First-principles data

## amorphous InGaZnO4 generated with a cooling rate of 270 K/ps, Zn atom (neighbours O at 1.89, 1.92, 2.15 and 2.38 Å; nearest metal Zn at 3.03 Å; 1.73 Å from the defect) at an O vacancy (charge +2; the missing O was bonded to 1 In, 1 Ga and 1 Zn; nearest metals Zn at 1.7 Å, In at 2.1 Å, Ga at 2.9 Å, Zn at 3.2 Å and Zn at 3.5 Å)
r²SCAN results
remark: such values missed their lab check; a learned potential made the glass; includes a lasting rearrangement of the glass
quadrupole coupling C_Q of ⁶⁷Zn: -37.5 MHz
field-gradient asymmetry η: 0.72

## orthorhombic LaAu in Cmcm, no. 63, r2SCAN-optimized geometry with lattice parameters a < c < b
r²SCAN + SOC results
ballistic conductance per area (across the (001) plane): 0.392 ×10¹⁵ S/m²
ballistic conductance per area (across the (100) plane): 0.425 ×10¹⁵ S/m²
ballistic conductance per area (across the (010) plane): 0.391 ×10¹⁵ S/m²
ballistic conductance per area (across the (110) plane): 0.433 ×10¹⁵ S/m²
ballistic conductance per area (across the (101) plane): 0.447 ×10¹⁵ S/m²
ballistic conductance per area (across the (011) plane): 0.392 ×10¹⁵ S/m²

## reaction Ti(CH3CH(CH3)O)4(g) + 3/2 [AlH(CH3)2]2(g) → Al3Ti(s) + 4 CH3C(CH3)O(g) + 3/4 C2H4(g) + 2 H2(g) + 9/2 CH4(g)
rev-vdW-DF2 results
remark: this method missed its lab check, putting depositions too far uphill
electronic reaction energy: 4.33 eV
reaction free energy with each gas at 1 bar (200 °C): -1.72 eV
reaction free energy with each gas at 1 bar (300 °C): -2.86 eV
reaction free energy with each gas at 1 bar (400 °C): -3.99 eV

## the reaction cyclo[CH2CH2CHCHCH]* → CpH* + H* on Cu(111)
r²SCAN+rVV10//rev-vdW-DF2 results
remark: the same calculation in rev-vdW-DF2 missed its lab check
activation barrier from the adsorbed reactant: 0.61 eV

## amorphous indium zinc oxide with an atomic In:Zn ratio of 2:1, O atom (bonded to 2 In and 2 Zn; 2.71 Å from the defect) at interstitial H (charge -1; as H on metal; nearest metals Zn at 1.6 Å, Zn at 1.7 Å, In at 3.0 Å, Zn at 3.3 Å and In at 3.4 Å)
r²SCAN results
remark: such values missed their lab check; a learned potential made the glass; usually not the lowest form at this charge
quadrupole coupling C_Q of ¹⁷O: 1.20 MHz
field-gradient asymmetry η: 0.27

## gaseous RuBr(CO)3, name: bromotricarbonylruthenium
ωB97M-V//ωB97X-D3(BJ) results
Ru 4d share of the extra electron's orbital in the relaxed anion: 76 %
Ru 5s share of the extra electron's orbital in the relaxed anion: 10 %
C 2p share of the extra electron's orbital in the relaxed anion: 7 %
O 2p share of the extra electron's orbital in the relaxed anion: 5 %
root-mean-square radius of the extra electron's orbital in the relaxed anion: 1.4 Å

## α-quartz SiO2(0001) surface bearing 9.7 geminal silanols per nm², with 9.7 OH per nm² then replaced by Cl, surface unit cell of 1.44 nm²
r²SCAN+rVV10 results
remark: a rebuilt layer, which a real surface needn't reach; from a provisional projection
mean ICOHP of the intact back bonds to O before the modification (surface Si bonded to 2 Cl of the added atoms): -8.94 eV
mean ICOHP of the intact back bonds to O after the modification (surface Si bonded to 2 Cl of the added atoms): -8.62 eV

## zircon-type hafnium orthosilicate, V_Hf, charge -3, spin 1/2, about Cs symmetry, nucleus: Si with 4 O at 1.58 to 1.66 Å, 3.24 Å from the atom with the most spin
PBEsol on HSE06 geometries results
remark: this charge is never the stable one; the isotropic part lacks core polarization
isotropic ²⁹Si hyperfine coupling a: 4.84 MHz
axial ²⁹Si hyperfine coupling b (A∥ = a + 2b): -0.15 MHz

## *CH3NCH → *CH3NC + *H on RuAl(100) (Al-terminated)
optB88-vdW//rev-vdW-DF2 results
remark: not checked against measurements
reaction energy (each species adsorbed separately): 0.70 eV

## metathesis reaction ZnCl2 + AlH(CH3)2 → ZnHCl + Al(CH3)2Cl in the gas phase
ωB97M-V//ωB97X-D3(BJ) results
remark: not checked against measurements
reaction enthalpy at 298 K: -64.1 kJ/mol
Gibbs energy of reaction at 100 °C and 1 bar: -65.3 kJ/mol
Gibbs energy of reaction at 200 °C and 1 bar: -65.9 kJ/mol
Gibbs energy of reaction at 300 °C and 1 bar: -66.5 kJ/mol
Gibbs energy of reaction at 400 °C and 1 bar: -67.2 kJ/mol

## gas-phase dissociative electron attachment e⁻ + RhCp → Rh⁻ + Cp
CCSD(T)//ωB97X-D3(BJ) results
remark: not checked against measurements; an atom's spin-orbit lowering may be too small
thermochemical threshold energy at 0 K: 2.17 eV

## breakdown of CHNH2 already adsorbed on molybdenum (110) into NH2* and CH*
optB88-vdW//rev-vdW-DF2 results
remark: not checked against measurements
reaction energy (each species adsorbed separately): -1.38 eV